First-principles data

Y2NiO4 [I4/mmm, #139]; LDA (remark: doubtful: it includes the strain energy of another functional's geometry); formation energy from the elements: -3.23 eV atom⁻¹